Computed values

An As substitutional on O (site 2 of 4) in TiLi2Cs2O4 (P-1, no. 2) (1-in-16 replacement) was studied in MS0, where its calculated widest band gap in the vicinity of the Fermi level equals 2.420 eV and its calculated ε(lowest unoccupied) − ε(highest occupied) equals 0.742 eV.
Within hybrid DFT (HSE06), the (010) facet of ordered Rb0.4Na0.6Br (C2/m, no. 12) (8.9 Å thick layer) is found to have a calculated lowest direct bandgap of 4.601 eV.
Within DFT (PBEsol), the (100) facet of FeLiN (Pmn21, no. 31) (7.1 Å thick layer) is found to have a mean nearest-neighbor separation of 1.850 Å, a film thickness (nucleus to nucleus) of 6.150 Å and a separation of the closest pair of atoms of 1.765 Å.
Within PBEsol+DMFT, the (101) facet of Au4MnHf (P4/mmm, no. 123) (9.6 Å thick layer) is found to have a largest paramagnetic-state d-shell local moment at long times of 3.918 Bohr magnetons and a largest equal-time local magnetic moment of any d shell of 3.992 Bohr magnetons.
The (111) surface of Ra2Sn (Fm-3m) (4.9 Å film) was studied in HSEsol, where its calculated lowest direct bandgap equals 0.854 eV.
Cl substituting for Br (site 2 of 2) in CaHBr2 (P-1) (1 in 16) was studied in PET-OMat-S (machine-learned potential), where its substitutional energy equals -0.6 eV.
Within hybrid DFT (HSE06), the (100) facet of AuIrTi (C2/m, no. 12) (13.1 Å thick layer) is found to have a calculated bandgap energy of 0.0 eV.
The (010) surface of NbPtSi (Pnma) (7.6 Å film) was studied in DFT (r2SCAN), where its mean nearest-neighbor separation equals 2.477 Å, its film thickness (nucleus to nucleus) equals 5.993 Å and its separation of the closest pair of atoms equals 2.370 Å.